Compound	System	Theory	Remark	Result
wet-chemical oxidation of SiGe by aqueous peracetic acid as modeled at the Si-H bond of the SiH(GeH₃)(OH)-H cluster	3 further explicit waters, etchant at 1 mol/L, multistep oxidation	PBE0-D3(BJ)/SMD//B3LYP-D4	this method missed its lab check; in ωB97M-V/SMD it lies below a neighboring minimum, so is no barrier from that side	ΔG_TS1 vs. isolated reactants (Si–O bond making plus 2 H transfers, T = 25 °C) 61.1 kJ mol⁻¹; ΔG‡ of TS2 (2 H transfers) measured from the separated reactants at 25 °C 56.9 kJ mol⁻¹
aqueous oxidation of the Si-Sb bond of Si(OH)3-SbH2 (a cluster model of antimony-doped silicon) by H2O2	3 further explicit waters, etchant at 1 mol/L, multistep oxidation	ωB97M-V/SMD//B3LYP-D4	this method missed its lab check; in ωB97M-V/SMD it lies below a neighboring minimum, so is no barrier from that side	free energy of TS1 (Si–O formation with H transfer) relative to the isolated reactants at 25 °C 69.1 kJ mol⁻¹
hydrolytic cleavage of the silicon–oxygen bond of the SiO₂ model compound Si(OSiH₃)(OH)₂-OSiH₃ by H₃O⁺ in aqueous acid	1 further explicit water, etchant at 1 mol/L, associative path	LC-ωPBE-D3(BJ)/SMD//B3LYP-D4	this method missed its lab check; in ωB97M-V/SMD it lies below a neighboring minimum, so is no barrier from that side; with so few waters the separated reactants lie too high, so the etchant seems too reactive	free energy of TS1 (Si–O formation with H transfer) relative to the isolated reactants at 25 °C 76.9 kJ mol⁻¹
water-induced Ge–Ge bond scission in the Ge(GeH₃)(OH)₂-GeH₃ cluster model of germanium in aqueous solution	4 further explicit waters, in pure water, associative path	ωB97M-V/C-PCM//B3LYP-D4	this method missed its lab check; in ωB97M-V/SMD it lies below a neighboring minimum, so is no barrier from that side	ΔG_TS1 vs. isolated reactants (Ge–O bond making plus 2 H transfers, T = 25 °C) 95.1 kJ mol⁻¹; G_rel of the second TS (Ge–Ge bond rupture, 25 °C, zero at the isolated reactants) 130.3 kJ mol⁻¹; Gibbs energy ΔG of transition state 3 (hydrogen transfer step) with respect to infinitely separated reactants at 25 °C 135.3 kJ mol⁻¹
HF-induced splitting of SiH₂(GeH₃)-GeH₃ (SiGe model cluster) at its Si–Ge bond under aqueous conditions	1 further explicit water, etchant at 1 mol/L, associative path	ωB97M-V/C-PCM//B3LYP-D4	this method missed its lab check; no saddle was found, so a constrained structure stands in for it; in ωB97M-V/SMD it lies below a neighboring minimum, so is no barrier from that side	free energy of TS1 (Si–F formation with H transfer) relative to the isolated reactants at 25 °C 155.5 kJ mol⁻¹
H₃PO₄-assisted hydrolysis of the Si–N bond in the silicon nitride cluster model Si(NH₂)₃-NH₂ in aqueous solution	3 further explicit waters, etchant at 1 mol/L, associative path	ωB97M-V/C-PCM//B3LYP-D4	this method missed its lab check	Gibbs free energy of the first transition state (Si-O bond formation) relative to the separated reactants at 25 °C 21.1 kJ mol⁻¹; G_rel of the 1st intermediate (adduct, T = 25 °C, referenced to separated reactants) 9.3 kJ mol⁻¹; second-intermediate free energy referenced to the free reactants (adduct, 25 °C) -62.2 kJ mol⁻¹; ΔG(INT3, adduct) vs. separated reactants at 25 °C -56.2 kJ mol⁻¹; Gibbs energy ΔG of transition state 3 (hydrogen transfer step) with respect to infinitely separated reactants at 25 °C -41.1 kJ mol⁻¹
Si–N bond cleavage in SiF₃-NHCH₃ (a cluster model of SiCN) by F⁻ in aqueous solution	3 further explicit waters, etchant at 1 mol/L, associative path	DLPNO-CCSD(T)/CBS//B3LYP-D4 plus ωB97M-V/SMD solvation	this method missed its lab check; no saddle was found, so a constrained structure stands in for it	Gibbs free energy of the first transition state (Si-F bond formation) relative to the separated reactants at 25 °C 29.0 kJ mol⁻¹
cleavage of the Ge-Ge linkage in the Ge cluster model GeH₂(OH)-GeH₃ by aqueous F⁻ together with NH₄⁺	3 further explicit waters, etchant at 1 mol/L, its parts already together, associative path	ωB97M-V/C-PCM//B3LYP-D4	this method missed its lab check; no saddle was found, so a constrained structure stands in for it	Gibbs free energy of the first transition state (Ge-F bond formation) relative to the separated reactants at 25 °C 50.8 kJ mol⁻¹
the aqueous cleavage of the Si-Br bond of Si(SiH3)3-Br (a cluster model of silicon after a halogen's etch) by HF2⁻	4 further explicit waters, etchant at 1 mol/L, associative path	PBE0-D3(BJ)/SMD//B3LYP-D4	this method missed its lab check; no saddle was found, so a constrained structure stands in for it; in ωB97M-V/SMD it lies below a neighboring minimum, so is no barrier from that side	Gibbs free energy of the first transition state (Si-F bond formation) relative to the separated reactants at 25 °C 26.1 kJ mol⁻¹
acetic-acid-mediated cleavage of the Si-N bond of SiF₃-N(SiH₃)₂ in water (cluster model of silicon nitride)	3 further explicit waters, etchant at 1 mol/L, associative path	PBE0-D3(BJ)/SMD//B3LYP-D4	this method missed its lab check; no saddle was found, so a constrained structure stands in for it	Gibbs free energy of the first transition state (Si-O bond formation) relative to the separated reactants at 25 °C 35.3 kJ mol⁻¹
breaking of the germanium–silicon bond of GeH(SiH₃)(OH)-SiH₃, a cluster mimicking SiGe, by the F⁻ anion with the NH₄⁺ cation in water	3 further explicit waters, etchant at 1 mol/L, its parts already together, direct path with no adduct	LC-ωPBE-D3(BJ)/SMD//B3LYP-D4	this method missed its lab check; no saddle was found, so a constrained structure stands in for it	G(TS1) − G(separated reactants) for Ge-F formation and Ge-Si cleavage at 25 °C 151.1 kJ mol⁻¹
cleavage of Si(SiH₃)₂F-H at the Si-H bond by OH⁻ in the presence of N(CH₃)₄⁺ in aqueous solution, as a model of silicon	3 further explicit waters, etchant at 1 mol/L, its parts already together, associative path	ωB97M-V/C-PCM//B3LYP-D4	this method missed its lab check; no saddle was found, so a constrained structure stands in for it	free energy of TS1 (Si–O formation with H transfer) relative to the isolated reactants at 25 °C 27.4 kJ mol⁻¹